Simulation summary

| formula | space group | system | theory | remark | result |
|---|---|---|---|---|---|
| Ti5Si3 | P63/mcm | solute Hf atoms, rich limits set by the pure elements or spontaneous vacancies, ignoring other compounds | PBEsol on r2SCAN geometries | the same calculation in r2SCAN missed its lab check; this route is in doubt | equilibrium activation energy of diffusion by Ti vacancies, from its most stable site (Ti-rich) 5.87 eV; equilibrium activation energy of diffusion by Ti vacancies, from its most stable site (Si-rich) 4.53 eV |
| beta-Ga2O3 | C2/m | Ca on Ga's site next to a vacancy of Ga, on the Ga site with 4 O neighbours at a mean 1.84 Å and the Ga site with 4 O neighbours at a mean 1.84 Å, net spin 3 μB at charge +3 and 4 μB at charge +2 | HSE06 | it has rearranged away from the named sites; the same atoms are lower as another defect; the spin is unsure; one charge is never the lowest (negative U); one vibration describes it poorly; from an extrapolated curve; such values missed their lab check | Huang Rhys factor (charge +3, from the geometry of charge +2) 35; Huang Rhys factor (charge +2, from the geometry of charge +3) 150 |
| As substituting for Si at the Σ9 (221)[1-10] symmetric tilt grain boundary in diamond-cubic Si | - | charge +1, one solute atom per 1.33 nm² | GGA-PBEsol | not checked against measurements; no finite-size charge correction | segregation energy from a substitutional site in bulk Si (negative if bound) (most stable site) -0.12 eV |
| H:Si0.5Ge0.5(100)-2×1 with one terminal H on each of the two atoms of every dimer | - | one impact of a neutral 25 eV Ar atom, incident along the normal, on a line that passes 0.67 Å from H 1.4 Å above the top and 1.18 Å from Ge at the top, slab at 0 K, at the moment of the greatest force on the projectile | PBEsol on r2SCAN geometries | not checked against measurements; one trajectory, not a mean | potential energy (relative to the slab at rest and the projectile far away) 8.73 eV |
| bare Ir(111) surface | - | ordered monolayer of the thiol C12H23F3S (R-SH → RS* + ½ H2, R = 12,12,12-trifluorododecyl), 3.93 molecules per nm², 1 per cell | rev-vdW-DF2 | this kind of calculation missed its lab check | monolayer thickness (from the uncoated surface's top atom to the molecules', not counting H) 13.8 Å |
| 4H-SiC | P63mc | Si on C's site next to interstitial F, 4H polytype, charge 0, spin 1/2, on the hexagonal site of C, about Cs symmetry, nucleus: Si with 1 F at 1.90 Å and 4 Si at 2.18 to 2.24 Å, part of the defect and with the most spin | r2SCAN on HSE06 geometries | this charge is never the stable one | net spin on the atom (in its Voronoi cell) 0.223 electrons |
| amorphous Al2O3 with 7.2 OH groups/nm² | - | surface O atom (bonded to 2 Al, and to Al of the adsorbate; 2.2 Å below the adsorbate-free surface's top heavy atom) beside the adsorbed product of the step O-H* + AlMe3 → O-AlMe2* + CH4, coverage 0.90 per nm² | HSE06 ΔSCF on r2SCAN+rVV10 geometries | its lab check passed, but had no case like this; one small patch, and a learned potential made the glass; the surface is metastable, as it has a lower form; the product may have lower forms | core-level O 1s binding energy (from the vacuum level of the adsorbate-free surface, calibrated to one measured line) 536.61 eV; core-level O 1s binding-energy shift (relative to the substrate's own line) 0.62 eV |
| [Cd(C2O4)(OH)(H2O)2]- in aqueous media | - | distorted trigonal bipyramidal, singlet, ligand bound by 2 carboxyl O; ligand, in any protonation state: oxalate | B3LYP-D4/C-PCM with no outer waters | - | shortest bond length from Cd to the ligand's carboxyl O 2.254 Å; longest bond length from Cd to the ligand's carboxyl O 2.303 Å; bond length from Cd to hydroxide 2.122 Å; shortest bond length from Cd to water 2.376 Å; longest bond length from Cd to water 2.424 Å |
| gaseous SiEt2Cl2 | - | name: dichlorodiethylsilane | G0W0@ωB97X-D3(BJ)//ωB97X-D3(BJ) | - | binding energy of occupied level 7 (counted from the highest, with levels of like energy grouped) 13.2 eV; binding energy of occupied level 8 (counted from the highest, with levels of like energy grouped) 13.8 eV; binding energy of occupied level 9 (counted from the highest, with levels of like energy grouped) 13.9 eV; binding energy of occupied level 10 (counted from the highest, with levels of like energy grouped) 14.5 eV; binding energy of occupied level 11 (counted from the highest, with levels of like energy grouped) 15.5 eV; binding energy of occupied level 12 (counted from the highest, with levels of like energy grouped) 15.9 eV |
| TaN | P-62m | Hf migration by the vacancy mechanism, on Ta's site, paired with a vacancy of Ta | optB86b-vdW on r2SCAN geometries | the same calculation in r2SCAN missed its lab check; may not be converged with the cell's size | activation energy of diffusion at a fixed vacancy concentration 3.75 eV |
| bare Ta(110) surface | - | ordered monolayer of the sulfonic acid C18H38O3S (R-SO3H → RSO3* + ½ H2, R = octadecyl) | BEEF-vdW on rev-vdW-DF2 geometries | this kind of calculation missed its lab check | packing density with the lowest energy per molecule (out of 3.72, 4.35 and 5.21) 3.72 molecules/nm² |
| O-deficient orthorhombic Pca2_1 HfO2 with uncompensated vacancies on 3.12% of the O sites | - | (001) film at +2% biaxial strain, Hf32O62 cell, lowest unconstrained path found for polarization reversal in 32 formula units | r2SCAN+rVV10 | not checked against measurements; the path passes a structure below both polar states; the saddle is unconfirmed; its saddle is one of uniform reversal; a path that begins at a vacancy wasn't tried | switching barrier 34.7 meV per formula unit |
| H3PO4-mediated Si–O bond hydrolysis in SiF3–OSiF3 (SiO2 cluster model) in water | - | 3 further explicit waters, etchant at 1 mol/L, associative path | LC-ωPBE-D3(BJ)/SMD//B3LYP-D4 | this method missed its lab check; the change with temperature is unreliable | log10 of the Eyring rate per bond in s⁻¹ (80 °C, 1 mol/L of etchant) 6.2; log10 of the Eyring rate per bond in s⁻¹ (160 °C, 1 mol/L of etchant) 5.6 |
| AlH2Cl on η2-CuAl(001), Al/Cu termination, axes chosen so that b < c < a | - | - | rev-vdW-DF2 | this method missed its lab check on binding energies | harmonic free energy of adsorption at 10 Pa (200 °C) -0.81 eV; harmonic free energy of adsorption at 10 Pa (300 °C) -0.56 eV; harmonic free energy of adsorption at 10 Pa (400 °C) -0.31 eV |
| rhombohedral LaAlO3 | - | missing La atom, net spin 2 μB at charge -1 and 1 μB at charge -2 | DD-r2SCAN | such values missed their lab check | vertical emission energy if radiative (electron capture at charge -1) 3.72 eV; vertical photoionization energy (hole release from charge -1) 2.53 eV |
| In adatom on monolayer 1H-MoS2 (free-standing, one S vacancy in the upper face) under 2% biaxial tension | - | at the transition state for passing through | r2SCAN+rVV10 | the top is a crossing of two electronic states | deformation energy of the sheet 6.17 eV |